Simulation summary

| formula | space group | theory | remark | net spin moment [μB/atom] |
|---|---|---|---|---|
| Hf2Co3Ni3Si4 | P6/mmm, no. 191 | r²SCAN | the magnetic order is undecided | 0.02 |
| Hg5Ga2Ge2Se11 | P1 | r²SCAN | - | 0.00 |
| Zr2OCl | P-3m1, no. 164 | r2SCAN+rVV10 | - | 0.00 |
| NaLiFe2O4 | Cm, no. 8 | r2SCAN+U | - | 0.00 |